Computed values

DD-r²SCANH with spin-orbit coupling predicts that RbAuSe (space group Cmcm) has a calculated band gap of 3.28 eV.
hybrid DFT (HSE06) predicts that CsNd2Ag3Te5 (space group Cmcm) (remark: 4f levels left out) has a calculated band gap of 1.54 eV.
hybrid DFT (HSE06) gives CeSiBO5 (space group P31) a calculated band gap of 4.69 eV.
r²SCAN0 gives Ba3SrO4 (space group Pm-3m) a calculated band gap of 4.39 eV.
hybrid DFT (HSE06) predicts that Ba5Ga4Se10 (space group C2) has a calculated band gap of 2.72 eV.
HSE06+D3 predicts that CdGa4SSb4 (space group Cm) has a calculated band gap of 1.11 eV.
TASK predicts that Cd3GeK2P4 (space group Cm) has a calculated band gap of 0.00 eV.
DFT (r2SCAN) predicts that V9C2N4 (space group P-3c1) has a calculated band gap of 0.00 eV.
hybrid DFT (HSE06) predicts that C2O6Y (space group I-42d) has a calculated band gap of 0.00 eV.
hybrid DFT (HSE06) gives GeIn2MgN4 (space group Pmn21) a calculated band gap of 2.10 eV.
r²SCAN+rVV10 predicts that Sc2BiTe (space group Pbcm) has a calculated band gap of 0.00 eV.
DD-r²SCANH with spin-orbit coupling gives LiNbO3-type O3SnZn a calculated band gap of 4.19 eV. When it is measured, the band gap is 3.4 eV.
hybrid DFT (HSE06) predicts that Al31BBa16O64 (space group P1) has a calculated band gap of 5.65 eV.
DFT (r2SCAN) gives Cu3Th2 (space group Cmcm) a calculated band gap of 0.00 eV.
DFT (r2SCAN) gives O6Pb4Ti (space group Cc) a calculated band gap of 2.78 eV.
DD-RSH-CAM with spin-orbit coupling predicts that LaO4Y (space group Cm) has a calculated band gap of 6.94 eV.